Calculated properties

- TaVCo$_6$ (space group P$\bar{6}$m2): DFT (r2SCAN) volume 11.1 Å³/atom